First-principles data

According to PBEsol, NaLiCaBr4 (space group Cm) has an average distance d_avg from Li to the 4 nearest atoms of 2.661 Å and an average distance d_avg from Na to the 4 nearest atoms of 2.833 Å.